First-principles data

When neutral iridium on the germanium site in LaIrGe (P6_3/mmc) (24-atom cell) is calculated with PBEsol, the density of states within about 0.4 eV of the Fermi level is 0.757 states/eV per atom.